Task: estimate the r2SCAN+rVV10 result for a surface Ta atom (bonded to 5 N, and to I of the adsorbate; 0.6 Å below the adsorbate-free surface's top heavy atom; one of 2 alike) beside reacted SiH2I2 (split into H2ISi (on Ta) and I (on Ta)) on uncovered, distorted (100) face of TaN in its cubic phase (coverage 0.65 × 10¹⁴ cm⁻²) (remark: the thin slab distorts; the surface is metastable, as it has a lower form; other products may be lower).
Answer: shortest Ta–N bond 2.20 Å, length of the longest tantalum–nitrogen bond 2.34 Å and substrate–adsorbate bond distance d(Ta–I) 2.82 Å